We ran mBEEF on La6In2Al (P-62m) and found that its density of electronic states g(E) within roughly 0.2 eV on either side of the Fermi level is 1.234 states/eV per atom.

We ran SevenNet-l3i5 (machine-learned potential) on PbSnGe₃Si (Cm, No. 8) and found that its GH is 18.31 GPa, its VRH-averaged elastic modulus E is 49.59 GPa, its ω_max(Γ) of the simulation cell is 330.2 cm-1, its ΔE_mix vs. Cm SnGe₄Si and Cm SnPb₄Si is 50.21 meV atom⁻¹, its Poisson's ratio (Hill) is 0.355 and its isotropic aggregate VP is 3.785 km/s.

We ran MACE-MPA-0 (machine-learned potential) on a (010)-oriented NiTi₂As surface (P2₁/m, No. 11) (3.6 Å slab) and found that its γ_surf is 1.6 J m-2.

We ran MACE-MPA-0 (machine-learned potential) on AlIr₆Nb₂Si₃ (I4mm, No. 107) and found that its bulk modulus B0 is 276 GPa.

We ran v2-sregTM on a neutral Ga_Mo center in Ga₆MoHf (P4/mmm, No. 123) (supercell of 32 atoms) and found that its density of electronic states g(E) within roughly 0.4 eV on either side of the Fermi level is 0.343 states/eV per atom.

We ran PBEsol on the (110) surface of HfNb2CN2 (I4mm) (11.1 Å film) (remark: doubtful) and found that its workfunction is 3.1 eV.

When La₈As₅S₃ (R-3m, No. 166) is calculated with r2SCAN, the density of electronic states g(E) within roughly 0.4 eV on either side of the Fermi level is 0.334 states/eV per atom.

We ran PBEsol on a Hg_Al center in C38-type AlMnGe (sublattice concentration 1/8) and found that its substitution energy E_sub is 1.2 eV.

When a neutral V_C center (next to 6 Ti) in Ti₃TaC₄ (Pm-3m, No. 221) (supercell of 32 atoms) is calculated with HISS, the density of electronic states g(E) within roughly 0.4 eV on either side of the Fermi level is 0.190 states/eV per atom.

We ran HSE06 on a Hf_Nb center in Mo₅Nb₂Ta (I4/mmm, No. 139) (sublattice concentration 1/8) and found that its density of electronic states g(E) within roughly 0.4 eV on either side of the Fermi level is 0.503 states/eV per atom.

When a (010)-oriented Rh₆VTi₅ surface (Immm, No. 71) (10.3 Å slab) is calculated with PBEsol, the γ_surf is 2.8 J m-2.

We ran PET-OMAD-S (machine-learned potential) on a neutral V_Au center in NiAuSb (F-43m, No. 216) (24-site supercell, all Δμ = 0 relative to the elemental phases) and found that its ΔEf is 0.6 eV.